DFT results

tetragonal Ba2IrZnN (#123) was studied in r²SCAN+rVV10, where its CIELAB lightness equals 75, its CIELAB a* equals -1, its b* value equals 2 and its C*ab equals 2.
Within r²SCAN+rVV10, orthorhombic NaMnUSe4 (#74) is found to have a plasma frequency of 1.18 eV, a Fermi velocity vF (rms) of 1.84 ×10⁵ m/s, a ρ·λ of 72.4 ×10⁻¹⁶ Ω m², a plasma frequency along the direction where it is lowest of 0.63 eV, a plasma frequency along the direction where it is highest of 1.42 eV and a ρλ product along the best axis of 40.4 ×10⁻¹⁶ Ω m².
Within r²SCAN+rVV10, Y6GeSb2Se3 (C2/m) is found to have an ε′(633 nm) of 7.2 and an optical dielectric constant (imaginary part, 633 nm) of 7.5.
monoclinic Sc2Ni2BiSb (#6) was studied in r2SCAN, where its hole effective mass along the b axis equals 0.40 m₀, its c-axis hole effective mass equals 0.41 m₀ and its hole effective mass perpendicular to the bc plane equals 0.43 m₀.
Within r2SCAN, Hf2TaRh (P4/mmm) is found to have an EFG Vzz (Hf) of 1.70 ×10²¹ V/m², an EFG asymmetry parameter η at the Hf site of 0.00, an absolute value of the nuclear quadrupole coupling constant of hafnium of 139 MHz, a maximum hafnium nuclear quadrupole resonance (NQR) frequency of 29.7 MHz, an EFG Vzz (Ta) of 26.7 ×10²¹ V/m² and an EFG asymmetry parameter η at the Ta site of 0.00.
Within r²SCAN+rVV10, Cs4OF2 (Pbam) is found to have an energy above hull (E_hull) of 4 meV atom⁻¹, a cohesive energy per atom of 3.28 eV/atom and a theoretical density of 4.90 g/cc.
Within r²SCAN+rVV10, rhombohedral PaNBr (#166) is found to have a Pugh's ratio B/G of 1.92, a longitudinal speed of sound of 3.20 km/s, a transverse sound velocity of 1.77 km/s, a mean acoustic wave velocity of 1.97 km/s, a TD of 210 K and an amorphous limit of the lattice thermal conductivity of 0.48 W/mK.
orthorhombic BaPbO3 was studied in r2SCAN, where its Pugh's ratio B/G equals 2.90, its longitudinal speed of sound equals 4.55 km/s, its transverse sound velocity equals 2.21 km/s, its mean acoustic wave velocity equals 2.49 km/s, its TD equals 295 K and its amorphous limit of the lattice thermal conductivity equals 0.79 W/mK. Experiment gives BaPbO3 (phase not stated) a Debye temperature of 166 K (oxygen-deficient, n-type).